- SrNiF4 [Cmcm, No. 63]: MACE-MPA-0 (machine-learned potential) arithmetic mean of the Voigt and Reuss shear moduli 31.06 GPa, modulus of elasticity (Hill average) 80.03 GPa, ν (Hill average) 0.288, aggregate compressional wave velocity VP 4.957 km/s, polycrystalline transverse sound velocity 2.704 km/s, θD from elastic constants 368.4 K
- In7P4As3 [R3m], R3m order with 29% unlike pairs: SevenNet-l3i5 (machine-learned potential) arithmetic mean of the Voigt and Reuss shear moduli 27.50 GPa, modulus of elasticity (Hill average) 70.36 GPa, stiffness matrix element C11 91.94 GPa, stiffness matrix element C12 35.20 GPa, stiffness matrix element C13 30.78 GPa, stiffness matrix element C33 100.8 GPa